First-principles data

Crystal, Space group, System, Functional, Remark, Result
ClF, "P2_1/c, no. 14", at 4.5 GPa, HSE06+D3, without LO-TO splitting, highest phonon wavenumber at q = 0 (without LO–TO splitting) 775 cm-1
YPd6Ga, "P4/mmm, no. 123", -, DFT-HSE06, -, theoretical band gap 0.00 eV
Cd3ZnS3Te, "Pm, no. 6", -, Stillinger-Weber (force field), -, min. optical phonon freq. at Γ (imag. as negative) 79.28 cm-1
Ga3AlNAs3, "Pmm2, no. 25", -, GFN1-xTB (tight binding), -, min. optical phonon freq. at Γ (imag. as negative) 46.95 cm-1
Mg2HfTiN4, "P2/m, no. 10", -, DFT-r2SCAN, -, directional harmonic mean hole mass ⟨1/m_h*⟩⁻¹ 0.446 m₀
RbCl2, I4/mmm, -, DFT-r2SCAN, -, volumetric mass density 2.453 g/cm³; mean distance to the closest neighbouring atom 2.727 Å; lattice constant a 4.525 Å; unit cell dimension c 20.68 Å; avg. NN distance at the Rb site (9 neighbors) 3.524 Å
GdPd2In, "Fm-3m, no. 225", -, optB88-vdW+U, -, N(E) within ~0.2 eV of E_F 0.566 states/eV per atom; mean magnitude of the group velocity on the Fermi surface 6.408 10⁵ m/s; spin polarisation in the vicinity of the Fermi level 3.19 %; highest spin magnetic moment among all atomic sites 6.914 Bohr magnetons
Cd3Se2Te, "P3m1, no. 156", -, DFT-PBEsol, -, average volume per atom 30.2 Å³/atom
VFe4, "I4/mmm, no. 139", -, PET-OMat-S (machine-learned potential), -, second-order elastic constant C44 86.73 GPa; Poisson's ratio (Voigt–Reuss–Hill average) 0.289; v_L (polycrystal) 5.828 km/s; transverse wave speed c_T in a polycrystalline solid 3.175 km/s; elastic Debye temperature θ_D 463.7 K
Ta3Co2Rh3, "Cmmm, no. 65", -, DFT-PBEsol, -, E_form -0.35 eV/atom
ZrNi4Ag, F-43m, -1.2% biaxial strain in the (001) plane, r²SCAN+SOC, -, average volume per atom 12.8 Å³/atom
wurtzite AlSb, P63mc, -2.25% biaxial strain in the (0001) plane, DFT-r2SCAN, -, (0001) out-of-plane strain 1.031 %
Pt2P3N, "P2_1, no. 4", -, DFT-r2SCAN, -, electron effective mass 0.47 m₀
Si3C, "R3m, no. 160", at 10 GPa, DFT-HSE06, doubtful: the result may owe much to the strain of another method's geometry, N(E) within ~0.2 eV of E_F 0.178 states/eV per atom; mean magnitude of the group velocity on the Fermi surface 9.149 10⁵ m/s
ZrPb3O8, "C222, no. 21", -, DFT-PBEsol, -, average volume per atom 15.7 Å³/atom
SrCa2Sb2, P-3m1, -, mBEEF, -, E_form -1.13 eV/atom